AgZnCdAlS4 (I-4); r2SCAN-L (remark: doubtful); hole mass (harmonic mean over directions): 0.728 m_e
Ca4Al2N (I41/amd), (110) surface, 5.1 Å film; DFT (PBEsol); surface energy: 0.96 J/m²
chalcopyrite copper gallium sulfide, point defect Ca_Cu, 1 of 10 replaced; DFT (PBEsol); substitution energy: -0.87 eV
Sc2Ti2BiSb (I4mm), neutral Sb-on-Ti antisite, 30-atom cell; MS-B86bl; density of states within about 0.4 eV of the Fermi level: 0.945 states/eV per atom
BaAg2 (P6/mmm), (11-20) surface, 14.4 Å film; r2SCAN+SOC; work function: 2.90 eV
SrPb₄S₅ (Immm); HSE06 hybrid DFT; density: 6.679 g/cm³; mean distance to the nearest neighbour: 2.987 Å; lattice constant a: 4.230 Å; lattice constant b: 5.976 Å; lattice constant c: 21.18 Å; mean distance from S to its 6 nearest neighbours: 2.991 Å
gold(I) iodide (C2/m), neutral point defect V_Au (site 2 of 2), supercell size: 32 atoms; rVV10; mean outward shift of the defect site's first shell of neighbours: -0.135 Å; largest shift of a host atom: 0.198 Å
HfSnSSe₃, neutral point defect V_Se (site 3 of 3) in a sheet, 24-atom supercell, referenced to the pure elements; r2SCAN meta-GGA; formation energy: 1.18 eV
Hf4CuZn3 (P4/mmm), (110) surface, 4.6 Å film; r2SCAN+D3(BJ) (remark: doubtful); density of states within about 0.2 eV of the Fermi level: 0.846 states/eV per atom
Zr₈Au (I4/mmm); PET-OMAD-S (machine-learned potential) (remark: doubtful: it relaxed to a cell whose proportions differ from the given one's by over 8%); volume: 21.2 Å³ per atom
Ca₃AgGa₃Sn₂ (P6̄2m), (101̄0)-oriented surface, slab thickness = 18.8 Å; DFT (PBEsol); surface energy: 0.85 J/m²
RuCoNiAl₃ (P4mm); r2SCAN meta-GGA; density of states within about 0.4 eV of the Fermi level: 0.392 states/eV per atom
FeAs₄ (C2/m), (001)-oriented surface, slab thickness = 4.6 Å; rev-vdW-DF2; density of states within about 0.2 eV of the Fermi level: 0.571 states/eV per atom; spin polarisation near the Fermi level: -42.53 %; largest spin moment on one atom: 0.878 μB
fluorite-type PtSn₂ (Fm3̄m), point defect Zn_Pt, 1 of 8 replaced; HSE06 hybrid DFT (remark: doubtful); density of states within about 0.4 eV of the Fermi level: 0.315 states/eV per atom
Hf₂TiRh₂NiAl₃ (Amm2), point defect In_Al (10-fold site), 1 of 9 replaced; DFT (PBEsol); density of states within about 0.4 eV of the Fermi level: 0.520 states/eV per atom
Cd6S5Se (P2/m), neutral Cd interstitial, 48-atom cell; r2SCAN meta-GGA; theoretical widest gap near the Fermi level: 0.498 eV; theoretical gap between filled and empty levels: 0.000 eV
SnGe₉ (Imm2), neutral point defect V_Ge (site 5 of 5), in the germanium-rich limit, using a cell of 30 atoms; DFT (PBEsol) (remark: doubtful: it relaxed to a cell whose proportions differ from the given one's by over 8%); formation energy: 2.42 eV
AgCuAsO4 (I-4); DFT (PBEsol) (remark: doubtful: the moment doesn't fit the electron count, so bands are partly filled on this k-mesh); largest spin moment on one atom: 0.514 μB
HfSnPt₂Se₈ (C2/m), neutral point defect Hf_Pt, supercell size: 24 atoms; HSE06 hybrid DFT; density of states within about 0.4 eV of the Fermi level: 0.108 states/eV per atom
Hf₃ZrC₂N₂ (R3m); r2SCAN meta-GGA; lattice constant a: 3.252 Å; lattice constant c: 31.93 Å; density: 11.56 g/cm³; mean distance to the nearest neighbour: 2.288 Å; shortest distance between two atoms: 2.270 Å
Fe5Al3B2 (P4/mbm), neutral Al vacancy (15-fold site), 40-atom cell; r2SCAN meta-GGA; mean outward shift of the defect site's first shell of neighbours: -0.033 Å; largest shift of a host atom: 0.117 Å
La₄CoCl₅ (C2/m), (100)-oriented surface, slab thickness = 16.0 Å; r2SCAN meta-GGA; electron affinity: 2.24 eV
K₂HgTe₂ (C2/m), (001)-oriented surface, slab thickness = 8.4 Å; PBEsol+D3; electron affinity: 2.12 eV
BaMg2P2 (I4/mmm), neutral Ba vacancy, 45-atom cell, from the pure elements; r2SCAN meta-GGA; formation energy: 5.07 eV
Sr2CuFeO3S (P4/nmm), Y substituting for Sr (9-fold site), 25% Y; r2SCAN+rVV10; density of states within about 0.4 eV of the Fermi level: 0.177 states/eV per atom; spin polarisation near the Fermi level: -69.60 %; net spin moment of the cell: 8.628 μB; largest spin moment on one atom: 3.592 μB
CdHg₂Zn₂S₅ (R3m), point defect In_Cd, 1 of 4 replaced; DFT (PBEsol); substitution energy: 0.63 eV
Cs2K2ZnSb2 (R-3m), neutral Sb-on-Zn antisite, 28-atom cell, from the pure elements; vdW-DF-C09 (remark: doubtful: it includes the strain energy of another functional's geometry); formation energy: 0.06 eV
tungsten digermanide (Pnma); DFT (PBEsol); density of states within about 0.4 eV of the Fermi level: 0.140 states/eV per atom
Fe₂CoPd₉ (P4/mmm), point defect Zn_Co, 1 of 4 replaced; r2SCAN meta-GGA (remark: doubtful: the run may have ended in a false, metastable or unconverged electronic or spin state); lattice constant a: 3.866 Å; lattice constant c: 11.52 Å; mean distance from the doped site to its 12 nearest neighbours: 2.741 Å
corundum-type vanadium(III) oxide, (101̄1)-oriented surface, slab thickness = 7.9 Å; TM (remark: doubtful); work function: 4.01 eV; vs expt.: V2O3 (R-3c): work function = 4.9 eV (photoemission spectroscopy)
NiCu3 (I4/mmm), neutral Ni vacancy, 32-atom cell, Cu-rich; vdW-DF2 (remark: doubtful: it includes the strain energy of another functional's geometry); formation energy: 0.39 eV
yttrium orthoaluminate (Pnma), point defect B_Al, 1 of 8 replaced; DFT-LDA (remark: doubtful: it includes the strain energy of another functional's geometry); substitution energy: 3.83 eV